Simulation summary

Sn2O3 in R-3, sheet, 2 layers; r2SCAN+rVV10; mean nearest-neighbor separation 2.079 Å; vertical distance between the top and bottom atoms 11.30 Å; average spacing between adjacent layers 6.883 Å